[PBEsol] delafossite CoPtO2, (0001) biaxial strain, ε_∥ = +4.5%, ε_⊥ = 0 (remark: doubtful): average v_F = 6.092 10⁵ m/s, Drude plasma energy ħω_p along the c axis = 0.106 eV, orientation-averaged ρλ product = 23.24 10⁻¹⁶ Ω m², ρλ figure of merit for c-axis transport = 27740 10⁻¹⁶ Ω m²